Computed values

Compound	Functional	Valence band offset E_v(film) − E_v(substrate) [eV]	Conduction band offset E_c(film) − E_c(substrate) [eV]
ZnSiO3(100) (C2/c)/Al2O3(01-12) (R-3c) heterojunction	r²SCAN+rVV10 with HSE06 band edges	-1.20	-3.85